DFT results

compound, space group, functional, remark, formation energy from the elements [eV/atom], expt.
orthorhombic Ba1 Y1 Zn4, #71, rev-vdW-DF2, -, -0.28, -
Ni2Ag2SnSb, P4mm, LDA, -, 0.06, -
L12 Ni3Pd, Pm-3m, MACE-MPA-0 (machine-learned potential), -, 0.04, -
Rh2CoAl3, P-3m1, r²SCAN, -, -0.94, -
Cd3HgS3Te, Pmm2, r²SCAN, -, -0.61, -
tetragonal Ag2 Cd1 S4 Si1, #121, LDA, doubtful: it includes the strain energy of another functional's geometry, -0.48, -
tetragonal Cr7 Nb1, #139, r²SCAN-L, -, 0.14, -
monoclinic Cd1 Mg4 O6 Zn1, #12, r²SCAN-L, doubtful: it includes the strain energy of another functional's geometry, -2.34, -
tetragonal Al3 Ta1, #123, PET-OMat-S (machine-learned potential), -, -0.10, "Al3 Ta1 (I4/mmm): formation enthalpy = -26.1 kcal/mol, or -0.283 eV/atom (298 K)"
rhombohedral Rb1 S1 Tl1, #160, MACE-MPA-0 (machine-learned potential), -, -0.71, -
rhombohedral Co3 Ta2 V1, #166, PBEsol, -, -0.31, -
rhombohedral Na1 S2 Sc1, #166, r²SCAN, -, -2.03, -
monoclinic ordered AgAl0.5Ga0.5SeTe, #5, PET-MAD-S 1.6 (machine-learned potential), -, -0.51, -
NbSnSeTe3, P3m1, rVV10, -, -0.22, -
orthorhombic Ir2 Rh1 W1, #63, r²SCAN, -, -0.34, -
cubic Cu1 Sb1 Sn1, #216, PET-OMAD-S (machine-learned potential), -, 0.04, -
rhombohedral Be4 Mg3 Se2 Te5, #160, AM05, doubtful: it includes the strain energy of another functional's geometry, -0.55, -
monoclinic As1 In3 S3, #8, r²SCAN, -, -0.62, -
rhombohedral Bi1 F1 Te1, #166, AM05, doubtful: it includes the strain energy of another functional's geometry, -1.09, -
hexagonal Zn3 Zr1, #194, MACE-MPA-0 (machine-learned potential), -, -0.29, -
tetragonal Hf1 Pd1 Pt1 Zn1, #119, PBEsol, -, -0.81, -
orthorhombic Ag2 Ge1 S2 Se1, #36, PET-OMat-S (machine-learned potential), -, -0.23, -
tetragonal Au1 Ta1, #129, BEEF-vdW, -, -0.05, -
orthorhombic As1 Cd1 P1 Si1, #24, r²SCAN, -, -0.24, -
monoclinic C3 Ge3 Si1 Sn3, #8, MACE-MPA-0 (machine-learned potential), -, 0.50, -
monoclinic Hf1 O2, #12, r²SCAN, -, -3.68, Hf1 O2 (phase not stated): formation enthalpy = -1113.7 kJ/mol
tetragonal Ni1 Rh1 Sb1, #129, r²SCAN, -, -0.29, -
Ti2VAlC2, P3m1, HSE06, doubtful: it includes the strain energy of another functional's geometry, -0.84, -
tetragonal In2 Se4 Zn1, #82, LDA, -, -0.55, -
hexagonal Cu3 Ge1, #194, r²SCAN, -, 0.02, -
orthorhombic Hg1 Se2 Sn1, #59, r²SCAN, doubtful: it includes the strain energy of another functional's geometry, -0.20, -
Sc4HfRu, P4/mmm, HSE06, -, -0.30, -